At the HSE06 ΔSCF on r²SCAN+rVV10 geometries level, a Si atom (in a molecule with no bond to the surface; bonded to 2 N and 2 C) of intact adsorbed SiMe2(NMe2)2 on OH-terminated amorphous SiO2 (4.1 OH nm⁻²) (coverage = 0.69/nm2) (remark: not checked against measurements; one small patch, and a learned potential made the glass; the surface is metastable, as it has a lower form) shows a ΔBE(Si 2p3/2) relative to Si bound to 2 N and 2 C in BDMADMS vapor of 0.94 eV.